Calculated properties

Ti6Mo3WAl2 in I4mm, #107; PBEsol; formation energy: -0.22 eV per atom
ZrSn5N8 in R-3m, #166; MS1; volume: 13.4 Å³ per atom